Simulation summary

r²SCAN predicts that an extra Ta atom in hydrogenated amorphous silicon nitride (SiN:H) with 20% H (charge +2, mean over cells' lowest sites) (remark: this method missed its lab check; the glass is a bond-switching model) has a distance from Ta to its nearest neighbor of 1.89 Å.

r²SCAN gives an extra Ta atom in amorphous Al2O3 (charge 0, mean over cells' lowest sites) (remark: this method missed its lab check; a learned potential made the glass) a distance from Ta to its nearest neighbor of 1.95 Å.